Calculated properties

Crystal & Space group & System & Theory & Remark & Result \\
\hline
beta-Si3N4 & P63/m & Cd on Si's site, net spin 1 μB at charge -1 and 0 μB at charge -2 & HISS + one-dimensional multiphonon theory with HSE06 coupling & from an extrapolated curve; such values missed their lab check badly, and real capture can be far faster & direct non-radiative multiphonon capture cross-section for holes at 300 K, defect initially in charge state -2 1.2e-15 cm² \\
monoclinic HfO$_{2}$ & P2$_{1}$/c, No. 14 & point defect S$_{O}$, on O bonded to 3 Hf at 2.08 Å on average, magnetization 0 μB per cell at charge 0 and 1 μB per cell at charge -1 & r2SCAN + one-dimensional multiphonon theory with HSE06 coupling & one charge would lose its carrier to a band; from an extrapolated curve; near or past the s-wave limit, so it only shows fast capture; such values missed their lab check badly, and real capture can be far faster & direct non-radiative multiphonon capture cross-section for electrons at 300 K, defect initially in charge state 0 5.6e-17 cm² \\